Calculated properties

crystal, system, theory, result
Si + Si system (two neutral atoms in free space), lowest-lying electronic state obtained, scalar-relativistic r2SCAN, ε_HOMO(R = 0.125 Å) -3.97 eV; ε_HOMO(R = 0.15 Å) -4.34 eV; ε_HOMO(R = 0.2 Å) -5.17 eV; ε_HOMO(R = 0.25 Å) -5.94 eV; ε_HOMO(R = 0.3 Å) -6.09 eV; ε_HOMO(R = 0.35 Å) -5.25 eV
an isolated pair of neutral B and Tc atoms, lowest electronic state found, scalar-relativistic r2SCAN, ε_HOMO(R = 0.4 Å) -4.11 eV; ε_HOMO(R = 0.45 Å) -3.78 eV; ε_HOMO(R = 0.5 Å) -3.53 eV; ε_HOMO(R = 0.6 Å) -3.22 eV; ε_HOMO(R = 0.7 Å) -3.06 eV; ε_HOMO(R = 0.8 Å) -2.98 eV
isolated system of one neutral silicon atom and one neutral sulfur atom, lowest-lying electronic state obtained, scalar-relativistic r2SCAN, ε_HOMO(R = 0.125 Å) -4.82 eV; ε_HOMO(R = 0.15 Å) -5.37 eV; ε_HOMO(R = 0.2 Å) -6.14 eV; ε_HOMO(R = 0.25 Å) -6.34 eV; ε_HOMO(R = 0.3 Å) -6.66 eV; ε_HOMO(R = 0.35 Å) -7.08 eV
an isolated pair of neutral Fe and Sn atoms, lowest electronic state found, scalar-relativistic r2SCAN, ε_HOMO(R = 0.7 Å) -4.19 eV; ε_HOMO(R = 0.8 Å) -5.08 eV; ε_HOMO(R = 0.9 Å) -5.58 eV; ε_HOMO(R = 1 Å) -5.11 eV; ε_HOMO(R = 1.1 Å) -4.88 eV; ε_HOMO(R = 1.2 Å) -4.29 eV
isolated system of one neutral manganese atom and one neutral barium atom, lowest-lying electronic state obtained, scalar-relativistic r2SCAN, ε_HOMO(R = 2.2 Å) -3.28 eV; ε_HOMO(R = 2.4 Å) -2.98 eV; ε_HOMO(R = 2.6 Å) -2.66 eV
isolated system of one neutral carbon atom and one neutral bromine atom, lowest-lying electronic state obtained, scalar-relativistic r2SCAN, ε_HOMO(R = 0.125 Å) -3.34 eV; ε_HOMO(R = 0.15 Å) -3.29 eV; ε_HOMO(R = 0.2 Å) -3.22 eV; ε_HOMO(R = 0.25 Å) -3.22 eV; ε_HOMO(R = 0.3 Å) -3.00 eV; ε_HOMO(R = 0.35 Å) -3.26 eV
an isolated pair of neutral H and Se atoms, lowest electronic state found, scalar-relativistic r2SCAN, ε_HOMO(R = 1.2 Å) -6.14 eV
isolated system of one neutral manganese atom and one neutral ruthenium atom, lowest-lying electronic state obtained, scalar-relativistic r2SCAN, ε_HOMO(R = 0.6 Å) -3.87 eV; ε_HOMO(R = 0.7 Å) -4.10 eV; ε_HOMO(R = 0.8 Å) -4.19 eV; ε_HOMO(R = 0.9 Å) -3.26 eV; ε_HOMO(R = 1 Å) -3.48 eV; ε_HOMO(R = 1.1 Å) -3.45 eV
isolated system of one neutral neon atom and one neutral rubidium atom, lowest-lying electronic state obtained, scalar-relativistic r2SCAN, ε_HOMO(R = 0.5 Å) -3.44 eV; ε_HOMO(R = 0.6 Å) -2.38 eV; ε_HOMO(R = 0.7 Å) -1.39 eV; ε_HOMO(R = 0.8 Å) -2.41 eV; ε_HOMO(R = 0.9 Å) -2.45 eV; ε_HOMO(R = 1 Å) -2.47 eV
isolated system of one neutral titanium atom and one neutral arsenic atom, lowest-lying electronic state obtained, scalar-relativistic r2SCAN, ε_HOMO(R = 0.6 Å) -4.01 eV; ε_HOMO(R = 0.7 Å) -4.16 eV; ε_HOMO(R = 0.8 Å) -4.53 eV; ε_HOMO(R = 0.9 Å) -3.05 eV; ε_HOMO(R = 1 Å) -3.57 eV; ε_HOMO(R = 1.1 Å) -3.68 eV
isolated system of one neutral aluminum atom and one neutral calcium atom, lowest-lying electronic state obtained, scalar-relativistic r2SCAN, ε_HOMO(R = 1 Å) -3.09 eV; ε_HOMO(R = 1.1 Å) -2.34 eV; ε_HOMO(R = 1.2 Å) -2.53 eV; ε_HOMO(R = 1.3 Å) -2.59 eV; ε_HOMO(R = 1.4 Å) -2.64 eV; ε_HOMO(R = 1.5 Å) -2.65 eV
an isolated pair of neutral Fe and Ru atoms, lowest electronic state found, scalar-relativistic r2SCAN, ε_HOMO(R = 0.6 Å) -3.79 eV; ε_HOMO(R = 0.7 Å) -4.29 eV; ε_HOMO(R = 0.8 Å) -4.37 eV; ε_HOMO(R = 0.9 Å) -4.46 eV; ε_HOMO(R = 1 Å) -3.59 eV; ε_HOMO(R = 1.1 Å) -3.50 eV